First-principles data

| crystal | system | functional | remark | result |
|---|---|---|---|---|
| ZrO₂:Pb (Pca2₁, 6.25% cation-site substitution, 3.12% of O sites vacant for charge balance) | stress-free, one quasi-random Zr30Pb2O62 cell | r²SCAN | not checked against measurements | cell length a 5.319 angstrom; b 5.065 angstrom; c-axis lattice parameter 5.135 angstrom |
| wurtzite Al0.75Sc0.25N with B on 8.33% of the cation sites | (0001) film at -1% biaxial strain, one quasi-random Al32Sc12B4N48 cell | LDA | not checked against measurements | cell length a 3.154 angstrom; c-axis lattice parameter 4.955 angstrom |